{"formula": "Ni2PtPdFe3", "sg": "P-1", "xc": "EAM (force field)", "Voigt–Reuss–Hill shear modulus [GPa]": 45.23, "VRH Young's modulus [GPa]": 124.2, "highest Gamma-point phonon wavenumber of the calculated cell [cm⁻¹]": 269.5, "E_mix (ref. Fe3Pt2Ni2 and Fe3Pd2Ni2, both C2/m) [meV/atom]": 14.85, "Poisson's ratio νH in the Hill approximation": 0.372, "longitudinal wave velocity of the polycrystalline aggregate [km/s]": 4.397}
{"formula": "RuCr3V3Mn", "sg": "Pmmm", "xc": "SevenNet-l3i5 (machine-learned potential)", "Voigt–Reuss–Hill shear modulus [GPa]": 60.58, "VRH Young's modulus [GPa]": 166.4, "highest Gamma-point phonon wavenumber of the calculated cell [cm⁻¹]": 265.8, "Poisson's ratio νH in the Hill approximation": 0.374, "longitudinal wave velocity of the polycrystalline aggregate [km/s]": 6.287, "S-wave velocity of the polycrystalline material [km/s]": 2.823}
{"formula": "In3GaSe4", "sg": "Cm", "xc": "PET-OMAD-S+D3(BJ) (machine-learned potential)", "Voigt–Reuss–Hill shear modulus [GPa]": 17.08, "VRH Young's modulus [GPa]": 44.14, "Poisson's ratio νH in the Hill approximation": 0.292}
{"formula": "MgAl2Se2Te2", "sg": "C2", "xc": "GGA-PBEsol", "Voigt–Reuss–Hill shear modulus [GPa]": 16.91, "VRH Young's modulus [GPa]": 43.27, "highest Gamma-point phonon wavenumber of the calculated cell [cm⁻¹]": 356.3, "Poisson's ratio νH in the Hill approximation": 0.279, "longitudinal wave velocity of the polycrystalline aggregate [km/s]": 3.664, "S-wave velocity of the polycrystalline material [km/s]": 2.029}